First-principles data

[DFT-PBEsol] AlRu (Pm-3m, No. 221), randomly placed interstitial B atoms, defect-to-lattice-site ratio 11.8:100: rms displacement u_rms of atoms from their lattice sites = 0.27 Å, maximum principal strain across cells, referenced to the volume-matched perfect crystal, with an uncertainty of up to 2 percentage points = 1.4 %, average interstitial–Al coordination number = 2, average interstitial–Ru coordination number = 4